DFT results

PET-OMAD-S (machine-learned potential) run on TiNb3W2Al2 (space group No. 107) finished: Hill shear modulus = 71.62 GPa, Young's modulus E in the Hill approximation = 187.7 GPa, maximum phonon frequency at Γ (simulation cell) = 325.3 cm-1, energy relative to the composition-weighted average of Ti2WAl and Nb2WAl in their P4/mmm forms = -12.97 meV atom⁻¹, isotropic Poisson ratio (VRH) = 0.311, longitudinal wave velocity of the polycrystalline aggregate = 5.239 km/s
MACE-MPA-0 (machine-learned potential) run on ScPdAg4 (space group No. 216) finished: Hill shear modulus = 11.25 GPa, Young's modulus E in the Hill approximation = 32.44 GPa, elastic stiffness coefficient c11 = 131.9 GPa, elastic stiffness coefficient c12 = 75.33 GPa, elastic stiffness coefficient c44 = 5.38 GPa, isotropic Poisson ratio (VRH) = 0.443
rVV10 run on TiSb2O6F2 (space group No. 147) finished: Hill shear modulus = 13.34 GPa, Young's modulus E in the Hill approximation = 34.55 GPa, elastic stiffness coefficient c11 = 60.38 GPa, elastic stiffness coefficient c12 = 15.19 GPa, elastic stiffness coefficient c13 = 17.68 GPa
PET-OMat-S (machine-learned potential) run on CsTlIn2Cl4 (space group No. 10) finished: Hill shear modulus = 6.12 GPa, Young's modulus E in the Hill approximation = 16.40 GPa, isotropic Poisson ratio (VRH) = 0.339, longitudinal wave velocity of the polycrystalline aggregate = 2.502 km/s, transverse wave speed cT in a polycrystalline solid = 1.234 km/s, Debye temperature ΘD from the average sound velocity = 124.2 K
PET-MAD-S 1.6+D3(BJ) (machine-learned potential) run on ZrTi3F8 (space group R3m) finished: Hill shear modulus = 26.56 GPa, Young's modulus E in the Hill approximation = 67.60 GPa, elastic stiffness coefficient c11 = 224.8 GPa, elastic stiffness coefficient c12 = 50.88 GPa, elastic stiffness coefficient c13 = 4.05 GPa, elastic stiffness coefficient c33 = 38.91 GPa
DFT (PBEsol) run on chalcopyrite MgSiAs2 finished: Hill shear modulus = 27.03 GPa, Young's modulus E in the Hill approximation = 70.88 GPa, elastic stiffness coefficient c11 = 99.50 GPa, elastic stiffness coefficient c12 = 45.92 GPa, elastic stiffness coefficient c13 = 53.24 GPa, elastic stiffness coefficient c33 = 68.05 GPa
MACE-MPA-0 (machine-learned potential) run on Ti2N (space group No. 164) (remark: doubtful: the cell is unstable against strain in DFT) finished: Hill shear modulus = 66.21 GPa, Young's modulus E in the Hill approximation = 176.2 GPa, elastic stiffness coefficient c11 = 353.5 GPa, elastic stiffness coefficient c12 = 83.23 GPa, elastic stiffness coefficient c13 = 81.96 GPa, elastic stiffness coefficient c33 = 359.3 GPa
SevenNet-l3i5 (machine-learned potential) run on Ba2SiSe5 (space group No. 8) finished: Hill shear modulus = 8.15 GPa, Young's modulus E in the Hill approximation = 21.81 GPa, isotropic Poisson ratio (VRH) = 0.339, longitudinal wave velocity of the polycrystalline aggregate = 2.703 km/s, transverse wave speed cT in a polycrystalline solid = 1.335 km/s, Debye temperature ΘD from the average sound velocity = 141.0 K
Stillinger-Weber (force field) run on HgCd3S3Se (space group No. 160) finished: Hill shear modulus = 33.84 GPa, Young's modulus E in the Hill approximation = 85.51 GPa, elastic stiffness coefficient c11 = 109.2 GPa, elastic stiffness coefficient c12 = 37.84 GPa, elastic stiffness coefficient c13 = 34.14 GPa, elastic stiffness coefficient c33 = 111.6 GPa
PET-OMat-S (machine-learned potential) run on Ba2AgAuAsP (space group No. 8) finished: Hill shear modulus = 29.07 GPa, Young's modulus E in the Hill approximation = 73.44 GPa, maximum phonon frequency at Γ (simulation cell) = 238.2 cm-1, energy relative to the composition-weighted average of Ba2Ag2AsP and Ba2Au2AsP in their P-6m2 forms = 1.773 meV atom⁻¹, isotropic Poisson ratio (VRH) = 0.263, longitudinal wave velocity of the polycrystalline aggregate = 3.619 km/s
DFT (PBEsol) run on Sr3W2O9 (space group No. 166) finished: Hill shear modulus = 65.88 GPa, Young's modulus E in the Hill approximation = 167.5 GPa, elastic stiffness coefficient c11 = 239.8 GPa, elastic stiffness coefficient c12 = 78.11 GPa, elastic stiffness coefficient c13 = 68.73 GPa, elastic stiffness coefficient c33 = 196.1 GPa
r2SCAN meta-GGA run on ordered PtSe0.5S0.5 (space group No. 69) finished: Hill shear modulus = 29.23 GPa, Young's modulus E in the Hill approximation = 81.56 GPa, maximum phonon frequency at Γ (simulation cell) = 397.4 cm-1, isotropic Poisson ratio (VRH) = 0.395, longitudinal wave velocity of the polycrystalline aggregate = 4.043 km/s, transverse wave speed cT in a polycrystalline solid = 1.682 km/s
DFT (PBEsol) run on ordered SnSe0.6Te0.4 (space group No. 12) finished: Hill shear modulus = 29.01 GPa, Young's modulus E in the Hill approximation = 73.19 GPa, isotropic Poisson ratio (VRH) = 0.262, longitudinal wave velocity of the polycrystalline aggregate = 3.745 km/s, transverse wave speed cT in a polycrystalline solid = 2.128 km/s, Debye temperature ΘD from the average sound velocity = 231.6 K
MACE-MPA-0 (machine-learned potential) run on BaSrAuP (space group No. 216) finished: Hill shear modulus = 17.60 GPa, Young's modulus E in the Hill approximation = 45.07 GPa, elastic stiffness coefficient c11 = 70.50 GPa, elastic stiffness coefficient c12 = 16.15 GPa, elastic stiffness coefficient c44 = 13.06 GPa, isotropic Poisson ratio (VRH) = 0.281
PET-MAD-S 1.6+D3(BJ) (machine-learned potential) run on ordered In0.5Ga0.5I3 (space group No. 5) finished: Hill shear modulus = 9.31 GPa, Young's modulus E in the Hill approximation = 23.15 GPa, isotropic Poisson ratio (VRH) = 0.243
PET-MAD-S 1.6 (machine-learned potential) run on Cd2SnGeP4 (space group No. 82) finished: Hill shear modulus = 30.91 GPa, Young's modulus E in the Hill approximation = 80.16 GPa, elastic stiffness coefficient c11 = 94.53 GPa, elastic stiffness coefficient c12 = 52.60 GPa, elastic stiffness coefficient c13 = 53.02 GPa, elastic stiffness coefficient c33 = 86.16 GPa